Computed values

LDA on r²SCAN+rVV10 geometries gives a slab model of the orthorhombic Pca21 ZrO2 (001) surface (free-standing, 6 cation layers) (polar c axis, 1×2 cell, 2 OH⁻ on the P+ face and 2 H⁺ on the P− face, 1 Be_Zr + 1 V_O per 53 Å² cell, Be in the outermost cation layer of the P+ face) (remark: not checked against measurements; includes a lasting rearrangement of the host) an E_sol per Be (wurtzite BeO → monoclinic ZrO2) of 0.994 eV per Be.